DFT results

With PBE0, we obtain for NaNCO (R3m) a computed energy gap of 6.60 eV.